Computed values

a mean-field microkinetic model on r²SCAN+rVV10//rev-vdW-DF2 (worse than guessing on published processes) gives thermal ALD of Cu on Cu(111) from [Cu(Me-amd)]2, then H2O2 (doses: 10 Pa for 2 s then 100 Pa for 10 s, with 5 s purges, Me-amd: N,N'-dimethylacetamidinate) (remark: this model missed its lab check; the precursor already loosens a ligand as it lands; the model has no sink for the precursor's carbon, so any that stays limits growth; saturation is unsure, as dense layers rebuild the surface; unlimited, CVD-like growth from an endless supply of gas, with solid C favoured; not yet steady) a net Cu loading per cycle at T = 200 °C of 0.62 atoms/nm².
a mean-field microkinetic model on r²SCAN+rVV10//rev-vdW-DF2 (worse than guessing on published processes) predicts that thermal ALD of CuAl2 on Al-terminated θ-CuAl2(001) from [Cu(Me-amd)]2, then AlI3, then H2 (doses: 10 Pa for 2 s then 100 Pa for 10 s then 100 Pa for 10 s, with 5 s purges, Me-amd: N,N'-dimethylacetamidinate) (remark: this model missed its lab check; growth from the precursor alone may be false; the precursor already loosens a ligand as it lands; the model has no sink for the precursor's carbon, so any that stays limits growth; saturation is unsure, as dense layers rebuild the surface; no growth of CuAl2, with solid C favoured; that may be false, as this functional puts deposition too far uphill) has a net Cu loading per cycle at T = 300 °C of 0.037 atoms/nm².